Calculated properties

Q: What does CCSD(T)//ωB97X-D3(BJ) give for the gas-phase bond fission of InH$_2$Cl yielding InH$_2$ + Cl (remark: not checked against measurements)?
A: The bond dissociation energy D_0 is 4.19 eV.

Q: What does r2SCAN give for an As dangling bond (backed by two Ga and one In) with O in place of the As near the interface of Al2O3 on In0.5Ga0.5As(110) (0.6 Å into the In0.5Ga0.5As from interface 1, the upper (110) face of In0.5Ga0.5As against Al2O3) (remark: one site in one model; the defect moves or rebonds away from this site; not checked against measurements)?
A: The passivation reaction energy (negative if exothermic) exchanging atoms with O2 molecules and grey As (Fermi level at mid-gap of In0.5Ga0.5As) is -1.41 eV.

Task: estimate the harmonic transition-state theory on optB88-vdW//rev-vdW-DF2 result for the fragmentation of surface-bound MoO(NH)Cl$_3$ into surface-bound MoOCl$_3$ and NH on the (001) face of beta-Mo$_2$N terminated by molybdenum and nitrogen (remark: the same calculation in rev-vdW-DF2 missed its lab check on barriers).
Answer: log10 of the forward rate constant in s⁻¹ at 200 °C 2.3, log10 of the forward rate constant in s⁻¹ at 300 °C 4.2, log10 of the forward rate constant in s⁻¹ at 400 °C 5.5 and log10 of the reverse rate constant in s⁻¹ at 300 °C, per site at unit coverages -1.9

Task: estimate the ωB97X-D3(BJ) result for gaseous Ru(CO)3(py) (name: tricarbonyl(pyridine)ruthenium).
Answer: Ru partial atomic charge (Hirshfeld) 0.12 e, least positive net Hirshfeld charge on one coordinated CO -0.13 e, most positive Hirshfeld charge on a single CO ligand -0.10 e and Hirshfeld charge on the pyridine ligand 0.24 e

Q: What does optB86b-vdW give for Janus WSSe (S-W-Se from bottom to top) on monolayer WSe$_2$ with AbA CaC stacking (anion positions in capital letters, lowest plane first, strained to remove the lattice mismatch) (remark: not checked against measurements)?
A: The calculated E$_{gap}$ is 0.91 eV.

Q: What does PBEsol ΔSCF on r²SCAN+rVV10 geometries give for a C atom (bonded to 3 H and C) of intact adsorbed acetic acid on pristine copper (111) substrate (at a coverage of 1.14/nm²) (remark: the hole is probably overscreened in this small cell; a charge-transfer final state, so the main line may lie higher)?
A: The C 1s core-level binding energy (CLBE, Fermi-level reference, aligned to one measured peak) is 286.11 eV.

Task: estimate the r2SCAN result for Y on C's site in C (Fd-3m).
Answer: r$_{min}$(Y–C), charge state q = -1 1.94 angstrom and Y displacement from the ideal lattice site, charge state -1 0.11 angstrom

Q: What does harmonic transition-state theory on RPBE//rev-vdW-DF2 give for the reaction Ir(EtCp)(cod)* → Ir(cyclo[CCH2CH2CHCHCH2CH2CH])(EtCp)* + H* on Ir(111) precovered with 1.2 (EtCp) per nm² (1.61 nm² cell, cod: 1,5-cyclooctadiene) (remark: may be too fast, as any rise to the separated fragments isn't counted; the reactant is unbound in this method, so this means little)?
A: The log10 of the forward rate constant in s⁻¹ at 200 °C is 3.2, the log10 of the forward rate constant in s⁻¹ at 300 °C is 4.9 and the log10 of the forward rate constant in s⁻¹ at 400 °C is 6.1.

Q: What does rev-vdW-DF2 give for an ordered monolayer of the phosphonic acid C11H25O3P (R-PO(OH)2 → RPO3H* + ½ H2, R = undecyl) on pristine (110) facet of Mo (grafting density 4.09 molecules/nm², 2 per simulation cell) (remark: this kind of calculation missed its lab check; such tilts were far too large)?
A: The average inclination of the tails to the substrate normal is 43 deg.

Q: What does PBEsol + Boltzmann transport give for Cu1 Mg2 (Fddd) (cell axes in order of increasing length a, b, c) (remark: the same calculation in r2SCAN missed its lab check)?
A: The ρ$_{ph}$ along the a axis at 295 K is 4.87 uOhm cm, the ρ$_b$(295 K), phonon-limited is 6.00 uOhm cm, the phonon-limited electrical resistivity along c at 295 K is 6.74 uOhm cm and the direction-averaged phonon-limited resistivity at 295 K is 5.76 uOhm cm.

Q: What does optB88-vdW//rev-vdW-DF2 give for the dissociation of cyclo[C(CH$_3$)(SiI$_2$)CHCHCHCH]* into cyclo[C(CH$_3$)(SiI)CHCHCHCH]* and I* on the Si-terminated PtSi(011) surface (axes b < a < c) (remark: the same calculation in rev-vdW-DF2 missed its lab check; the saddle has no imaginary mode on a rigid slab)?
A: The E$_{TS}$ − E$_{IS}$, with the adsorbed reactant as initial state is 0.54 eV.

Task: estimate the PBEsol result for Sc/F co-substituted polar orthorhombic HfO$_2$, Sc at 6.25% of the cation sublattice and F at 3.12% of the anion sublattice (0 GPa, Hf$_{30}$Sc$_2$O$_{62}$F$_2$ quasirandom supercell, single configuration) (remark: not checked against measurements).
Answer: calculated E$_{gap}$ (counting any defect levels) 4.31 eV

Q: What does r²SCAN-D4//ωB97X-D3(BJ) give for the gas-phase ion-pair formation e⁻ + InH2(NEt2) → InH(NEt2)⁺ + H⁻ + e⁻ (remark: not checked against measurements)?
A: The thermodynamic threshold energy at 0 K is 8.25 eV.

Task: estimate the transition-state theory on r²SCAN+rVV10 result for the reaction Si-C + NH3 → Si-NH2 + H-C of one molecule with one Si-C bond in amorphous SiC:H dielectric whose H atomic fraction is 42% (represented by Si$_{40}$C$_{44}$H$_{60}$) (at a representative 1.91 Å Si–C bond, with the attacked Si coordinated by 4 C, and the leaving C by 1 H and 3 Si at 107°, 111° and 115° to that bond) (remark: not checked against measurements; the glass is a bond-switching model; no tunnelling or back reaction).
Answer: pre-exponential factor including the ZPE term at 25 °C (log10 of the value in s⁻¹) 15.3, log₁₀ k (k in s⁻¹, from the reactant complex, 400 °C) -0.6, lg r at 400 °C (reaction frequency r per bond in s⁻¹, gas uptake equilibrated at 1 bar) -24.1, pre-exponential factor including the ZPE term at 400 °C (log10 of the value in s⁻¹) 14.0, log₁₀ k (k in s⁻¹, from the reactant complex, 900 °C) 5.2 and lg r at 900 °C (reaction frequency r per bond in s⁻¹, gas uptake equilibrated at 1 bar) -11.7

Q: What does transition-state theory on HSE06-D3(BJ)//r²SCAN+rVV10 with a ωB97M-V cluster correction give for the reaction Si-H* + InMe3 → Si-InMe2* + CH4 (ligand exchange on a hydrogen-ended surface) on H-terminated Si(111) (one H per surface Si atom) (slab area 1.15 nm² per cell) (remark: not checked against measurements)?
A: The log10 of the rate constant (s⁻¹) for reaction from the adsorbed state at 300 °C is -0.9 and the log10 of the rate constant (s⁻¹) for reaction from the adsorbed state at 400 °C is 0.9.

Task: estimate the r2SCAN result for a-SiOₓ with x = 1.5 and one extra Ru atom (defect charge +1, E$_F$ at mid-gap, mean over cells (lowest-energy site in each)) (remark: not checked against measurements; the glass is a bond-switching model).
Answer: insertion energy relative to bulk Ru 2.50 eV and solution energy relative to a free ruthenium atom -3.77 eV